Computed values

r²SCAN predicts that orthorhombic PON in I212121 has a shear modulus of 59.7 GPa, a Young's modulus of 133 GPa, a Poisson ratio of 0.12, a density of 2.71 g/cm³, a hydrostatic bulk modulus of 53.2 GPa and a universal anisotropy index of 0.79. Experiment gives PON (cristobalite-type, I-42d) a bulk modulus of 83 GPa (298 K, nonhydrostatic compression, Birch-Murnaghan fit spanning a subtle transition at 12-20 GPa, synchrotron X-ray diffraction). r²SCAN predicts that orthorhombic Ga3Sc4Si in Pmm2 has a shear modulus of 57.2 GPa, a Young's modulus of 141 GPa, a Poisson ratio of 0.23, a density of 4.45 g/cm³, a hydrostatic bulk modulus of 88.5 GPa and a universal anisotropy index of 0.56. r²SCAN gives rhombohedral Hf8C4N in R-3m a shear modulus of 111 GPa, a Young's modulus of 277 GPa, a Poisson ratio of 0.24, a density of 12.7 g/cm³, a hydrostatic bulk modulus of 180 GPa and a universal anisotropy index of 0.37. r2SCAN+rVV10 gives trigonal FeSn2C6N6 in P-3 a shear modulus of 17.5 GPa, a Young's modulus of 42.1 GPa, a Poisson ratio of 0.20, a density of 3.25 g/cm³, a hydrostatic bulk modulus of 21.8 GPa and a universal anisotropy index of 3.3. r2SCAN+rVV10 gives tetragonal HgMgSe2 in I-42d a shear modulus of 14.7 GPa, a Young's modulus of 40.2 GPa, a Poisson ratio of 0.37, a density of 5.79 g/cm³, a hydrostatic bulk modulus of 51.5 GPa and a universal anisotropy index of 1.3. r²SCAN predicts that tetragonal BiNi2Sc5 in I4/mcm has a shear modulus of 16.1 GPa, a Young's modulus of 44.0 GPa, a Poisson ratio of 0.37, a density of 5.53 g/cm³, a hydrostatic bulk modulus of 51.6 GPa and a universal anisotropy index of 8.8. r²SCAN predicts that rhombohedral TaCaN2 in R-3m has a shear modulus of 158 GPa, a Young's modulus of 381 GPa, a Poisson ratio of 0.20, a density of 8.61 g/cm³, a hydrostatic bulk modulus of 215 GPa and a universal anisotropy index of 0.10. r²SCAN predicts that Pd12Au3Zn in P4/mmm has a shear modulus of 45.6 GPa, a Young's modulus of 126 GPa, a Poisson ratio of 0.38, a density of 13.1 g/cm³, a hydrostatic bulk modulus of 175 GPa and a universal anisotropy index of 1.4. r²SCAN predicts that rhombohedral NiFe3Zr2 in R-3m has a shear modulus of 73.3 GPa, a Young's modulus of 188 GPa, a Poisson ratio of 0.28, a density of 7.80 g/cm³, a hydrostatic bulk modulus of 143 GPa and a universal anisotropy index of 0.09. r²SCAN predicts that trigonal AlPtBiO6 in P-31c has a shear modulus of 98.4 GPa, a Young's modulus of 245 GPa, a Poisson ratio of 0.24, a density of 8.77 g/cm³, a hydrostatic bulk modulus of 155 GPa and a universal anisotropy index of 0.45. r2SCAN+U predicts that monoclinic CrGaInF6 in C2 has a shear modulus of 11.4 GPa, a Young's modulus of 30.7 GPa, a Poisson ratio of 0.34, a density of 3.90 g/cm³, a hydrostatic bulk modulus of 29.5 GPa and a universal anisotropy index of 0.95. r²SCAN gives monoclinic Ca3SiN3F in C2/c a shear modulus of 62.0 GPa, a Young's modulus of 153 GPa, a Poisson ratio of 0.24, a density of 3.18 g/cm³, a hydrostatic bulk modulus of 96.1 GPa and a universal anisotropy index of 0.27. r²SCAN gives Mn23C6 in Fm-3m a shear modulus of 107 GPa, a Young's modulus of 261 GPa, a Poisson ratio of 0.22, a density of 7.34 g/cm³, a hydrostatic bulk modulus of 156 GPa and a universal anisotropy index of 0.00. Experiment gives Mn23C6 (Fm-3m) a density of 7.478 g/cm³ (X-ray). r²SCAN gives rhombohedral Sn4AuCu2 in R-3m a shear modulus of 28.2 GPa, a Young's modulus of 75.9 GPa, a Poisson ratio of 0.35, a density of 8.94 g/cm³, a hydrostatic bulk modulus of 81.9 GPa and a universal anisotropy index of 0.49. r2SCAN+rVV10 predicts that Mn2PdTe6 in P-31m has a shear modulus of 17.2 GPa, a Young's modulus of 45.3 GPa, a Poisson ratio of 0.32, a density of 7.04 g/cm³, a hydrostatic bulk modulus of 38.5 GPa and a universal anisotropy index of 1.6. r²SCAN predicts that trigonal Mn8Ta3Hf in P3m1 has a shear modulus of 103 GPa, a Young's modulus of 230 GPa, a Poisson ratio of 0.12, a density of 11 g/cm³, a hydrostatic bulk modulus of 99.6 GPa and a universal anisotropy index of 0.01.